{"compound": "monoclinic InGaZnO₄", "space_group": "P2/m", "system": "substitutional hafnium impurity at the indium site neighboring a missing zinc atom, Ga and Zn ordered in rows, charge -1, on the In site with 6 O at 2.17 to 2.23 Å, atom: O with 2 Ga at 1.83 Å and 1 Zn at 2.13 Å, 2.1 Å from the defect", "method": "HSE06 ΔSCF on r2SCAN geometries", "remark": "such values missed their lab check", "core-level O 1s binding-energy shift (relative to the same site in the perfect crystal) [eV]": -1.19, "core-level O 1s binding-energy shift (relative to the mean over O's sites in the perfect crystal) [eV]": -0.92}
{"compound": "cubic BN", "space_group": "F4̄3m", "system": "substitutional iron impurity at the boron site, in its lowest form at each charge", "method": "DD-r2SCAN", "remark": "not checked against measurements", "isotropic principal value of the elastic dipole (positive if it expands the crystal) (charge -1, Fermi level at the valence band top) [eV]": 27.8}
{"compound": "bare MgO(100)", "system": "etch step SOCl2(g) → Cl (on 1 Mg) + SOCl (on 2 Mg and 1 O) (SOCl2 breaking its S-Cl bond), 1.41 nm² cell", "method": "r2SCAN+rVV10", "Cl-S distance at the transition state (a bond that the reaction breaks) [Å]": 2.58}
{"compound": "isolated Rb⁰–Bi⁰ atom pair", "system": "lowest electronic state found, spin-unrestricted", "method": "scalar-relativistic r2SCAN", "net number of unpaired spins (1.5 Å apart)": 0.00, "net number of unpaired spins (1.6 Å apart)": 0.00, "net number of unpaired spins (1.8 Å apart)": 0.00, "net number of unpaired spins (2 Å apart)": 0.00, "net number of unpaired spins (2.2 Å apart)": 0.00, "net number of unpaired spins (2.4 Å apart)": 2}